Calculated properties

Au₆ZnSn [C2/m, No. 12] by DFT-r2SCAN (remark: elastically unstable) => ρ 15.4 g cm⁻³
SrIr₃Si₂ [Imma, No. 74] by DFT-r2SCAN => G-modulus 99.7 GPa, Young's modulus E 254 GPa, transverse contraction ratio 0.27, ρ 12 g cm⁻³, bulk modulus 185 GPa, universal anisotropy factor AU 0.08
C₇H₁₄AgF₃O₃S₄Si [P2₁, No. 4] by r2SCAN+rVV10 => G-modulus 6.1 GPa, Young's modulus E 15.6 GPa, transverse contraction ratio 0.27, ρ 2.09 g cm⁻³, bulk modulus 11.0 GPa, universal anisotropy factor AU 0.37
Y₂Cu₄Ge₃Si [P-4m2, No. 115] by DFT-r2SCAN => interband imaginary permittivity ε″ at 3 eV 14, interband imaginary permittivity ε″ at 5 eV 8.9
PaPt₃ [P6₃/mmc, No. 194] by DFT-r2SCAN => density of states at the Fermi level 0.43 per eV per atom
TaCrGe [Pnma, No. 62] by DFT-r2SCAN => EFG tensor eigenvalue Vzz for Ta 9.05 ×10²¹ V/m², EFG asymmetry (Ta) 0.67, magnitude of e²qQ/h at the Ta site 694 MHz, highest ν_NQR(Ta) 142 MHz, EFG tensor eigenvalue Vzz for Cr 2.37 ×10²¹ V/m², EFG asymmetry (Cr) 0.22
BaMn₂(PO₄)₂ [I4₁/acd, No. 142] by r2SCAN+U => calculated bandgap energy 4.37 eV
Y3UO7 [Cmcm] by r2SCAN+U => net magnetization 0.09 μB per atom
Cs3TlCr2Br9 [P-3m1] by r2SCAN+U+rVV10 => abs(m_spin) on Cr (SOC) 3.31 μ_B
KRhP [P4/nmm, No. 129] by r2SCAN+rVV10 => number of 3p electrons per potassium atom in filled states 6.0, DOS-weighted average of E − EF over occupied K 3p states -15.53 eV, number of 4d electrons per rhodium atom in filled states 8.3, DOS-weighted average of E − EF over occupied Rh 4d states -3.99 eV, number of 3p electrons per phosphorus atom in filled states 3.7, DOS-weighted average of E − EF over occupied P 3p states -4.49 eV
LuRh₃C [Pm-3m, No. 221] by DFT-r2SCAN => second-order elastic constant C11 351 GPa, second-order elastic constant C12 161 GPa, second-order elastic constant C44 87.6 GPa
Ta₂NbB₄ [Immm, No. 71] by DFT-r2SCAN => real dielectric function ε1(633 nm) -1.7, imaginary part of the dielectric constant at a wavelength of 633 nm 18
Rh₂IrPt [P4/mmm, No. 123] by DFT-r2SCAN => N(EF) with SOC 1.06 per eV per atom, cohesive energy Ec including the spin-orbit interaction 5.57 eV atom⁻¹
MgPdZn₂ [Pmmn, No. 59] by DFT-r2SCAN => magnitude of e²qQ/h at the Pd site 47.3 MHz, highest ν_NQR(Pd) 13.1 MHz, EFG tensor eigenvalue Vzz for Zn -1.81 ×10²¹ V/m², EFG asymmetry (Zn) 0.98, magnitude of e²qQ/h at the Zn site 5.33 MHz, highest ν_NQR(Zn) 1.41 MHz
K(HF)2(AsF6) [C2/m] by DFT-r2SCAN => mean net atomic charge of K from Bader analysis 0.93 e, mean net atomic charge of As from Bader analysis 3.26 e, mean net atomic charge of H from Bader analysis 0.75 e, mean net atomic charge of F from Bader analysis -0.71 e
Ag4O3 [C2/c] by DFT-r2SCAN => density of states at the Fermi level 0.20 per eV per atom